First-principles data

1. Al(SO4)F (C2/c), free holes: r²SCAN+SOC Seebeck coefficient at 300 K and a carrier concentration of 1e+18 cm⁻³ 680 μV K⁻¹, Seebeck coefficient at 300 K and a carrier concentration of 1e+19 cm⁻³ 482 μV K⁻¹, Seebeck coefficient at 300 K and a carrier concentration of 1e+20 cm⁻³ 291 μV K⁻¹, Seebeck coefficient at 300 K and a carrier concentration of 1e+21 cm⁻³ 138 μV K⁻¹
2. LiGe2N3 (Cmc21): r2SCAN Fröhlich coupling constant α for electrons 0.682, electron-polaron binding energy E_b 62 meV, effective mass of the electron polaron 0.36 m_e, α_h 1.86, polaron binding energy E_p (holes) 173 meV, averaged LO-phonon energy E_LO 91 meV